Calculated properties

| crystal | case | functional | remark | isotropic component of the ¹⁷⁷Hf hyperfine tensor [MHz] | axial part (A∥ − A_iso)/2 of the ¹⁷⁷Hf hyperfine tensor [MHz] |
|---|---|---|---|---|---|
| monoclinic hafnium oxide | titanium–barium complex (Ti_Hf–Ba_Hf), charge -3, spin 1/2, about C1 symmetry, nucleus: Hf with 7 O at 2.06 to 2.21 Å, 3.2 Å from the atom with the most spin | DD-PBE0 on HSE06 geometries | hardly checked against measurements for such a metal; the isotropic part lacks core polarization | 16.8 | 0.30 |